DFT results

With PET-OMat-S (machine-learned potential), we obtain for CuMn₄Ti₅ (P4/mmm, no. 123) an E_f of -0.27 eV atom⁻¹. Calculations on a free-standing 2D crystal of MoO₄Zn (C2/c, no. 15) (number of layers: 1) with rVV10 yield an E_f of -1.88 eV atom⁻¹. Calculations on CdZnSnPbAs4 (I-4) with DFT-HSE06 (remark: doubtful: it includes the strain energy of another functional's geometry) yield an E_f of -0.15 eV atom⁻¹. Calculations on SrPtZn (Pnma) with SevenNet-l3i5 (machine-learned potential) yield an E_f of -0.71 eV atom⁻¹. With DFT-r2SCAN, we obtain for Y3LuSc4In4O2 (Amm2) an E_f of -1.38 eV atom⁻¹. Calculations on Si2Te3 (P-31m) with PET-OMat-S (machine-learned potential) (remark: doubtful: it includes the strain energy of another functional's geometry) yield an E_f of 0.01 eV atom⁻¹. In experiments on Si2Te3 (P-31c), the formation enthalpy is -18.3 kcal/mol, or -0.159 eV/atom (mass spectrometry of vapour). With r2SCAN+rVV10, we obtain for VCr (Fd-3m) an E_f of 0.07 eV atom⁻¹. With DFT-PBEsol, we obtain for AuIn₂NiPd (P3m1, no. 156) an E_f of -0.22 eV atom⁻¹. With N12, we obtain for Ba6ScPbO2 (Fm-3m) an E_f of -0.94 eV atom⁻¹. Calculations on IMgSbSe₂ (C2/m, no. 12) with vdW-DF3-opt1 (remark: doubtful: it includes the strain energy of another functional's geometry) yield an E_f of -0.82 eV atom⁻¹. Calculations on BeCd₅S₃Te₃ (Cm, no. 8) with DFT-r2SCAN yield an E_f of -0.66 eV atom⁻¹. With DFT-HSE06, we obtain for FeGeOSe (Pca21) (remark: not the ground state; doubtful: it includes the strain energy of another functional's geometry) an E_f of -0.80 eV atom⁻¹.